Calculated properties

DFT (PBEsol) gives CaGe4O9 in C2, no. 5 (-1% biaxial strain in the (010) plane) an E_strain of 1.594 meV atom⁻¹ and an average in-plane normal stress (+ tensile, − compressive) of -2.116 GPa. DFT (PBEsol) predicts that Li2MgCdN2 in R3m, no. 160 has a CBM effective mass of 0.11 m0.